Simulation summary

| Crystal | Space group | Functional | Result |
|---|---|---|---|
| hexagonal Ag<sub>5</sub>Ba | #191 | r²SCAN | second-order elastic constant C<sub>11</sub> 74.6 GPa; second-order elastic constant C<sub>12</sub> 47.6 GPa; second-order elastic constant C<sub>13</sub> 55.1 GPa; second-order elastic constant C<sub>33</sub> 103 GPa; second-order elastic constant C<sub>44</sub> 18.2 GPa |
| trigonal AmCe<sub>2</sub>O<sub>6</sub> | #164 | HSE06 | computed bandgap energy 1.60 eV |
| MgZrIn2 | Cmmm | r²SCAN | electric field gradient V<sub>zz</sub> at Mg -1.30 ×10²¹ V/m²; η<sub>Q</sub>(Mg) 0.08; modulus of the magnesium nuclear quadrupole coupling e²Qq/h 6.25 MHz; highest NQR transition frequency for Mg 1.87 MHz; electric field gradient V<sub>zz</sub> at Zr -6.78 ×10²¹ V/m²; η<sub>Q</sub>(Zr) 0.18 |
| hexagonal Al<sub>2</sub>Hf<sub>6</sub>Mn | #189 | r²SCAN | number of electrons in occupied 5d states per Hf atom 3.1; occupied Hf 5d band center relative to the Fermi level -1.62 eV; number of electrons in occupied 3d states per Mn atom 5.8; occupied Mn 3d band center relative to the Fermi level -2.28 eV; number of electrons in occupied 3p states per Al atom 2.4; occupied Al 3p band center relative to the Fermi level -2.30 eV |
| cotunnite-type BaI<sub>2</sub> | - | r2SCAN+rVV10 | number of electrons in occupied 5p states per Ba atom 6.0; barium 5p band centre (filled states only, valence band top at zero) -12.30 eV; number of electrons in occupied 5p states per I atom 5.7; iodine 5p band centre (filled states only, valence band top at zero) -1.25 eV |
| CuMgTi(PO₄)₃ | R3c | HSE06 | computed bandgap energy 2.31 eV |
| trigonal Ag<sub>2</sub>In<sub>2</sub>LaMg | #164 | r²SCAN | computed bandgap energy 0.00 eV |
| hexagonal Hf<sub>3</sub>In<sub>3</sub>Ti<sub>2</sub> | #193 | r²SCAN | volume per atom 20.8 Å^3/atom |
| BaZn2GaAl | I-4m2 | r²SCAN | volume per atom 22.1 Å^3/atom |
| monoclinic Br<sub>6</sub>GaRb<sub>5</sub> | #12 | r2SCAN+rVV10 | distance between the nearest gallium and bromine atoms 3.23 angstrom; distance between the nearest rubidium and bromine atoms 3.37 angstrom |
| Rh9Ir2Pt | P4/mmm | r²SCAN | interband contribution to ε<sub>2</sub> at 0.5 eV 158; interband contribution to ε<sub>2</sub> at 0.75 eV 78; interband contribution to ε<sub>2</sub> at 1 eV 59; interband contribution to ε<sub>2</sub> at 1.25 eV 52; interband contribution to ε<sub>2</sub> at 1.5 eV 47; interband contribution to ε<sub>2</sub> at 2 eV 32 |
| NaPb2BiCl8 | P2/m | r2SCAN+rVV10 | number of electrons in occupied 3p states per Cl atom 5.5; chlorine 3p band centre (filled states only, valence band top at zero) -2.02 eV |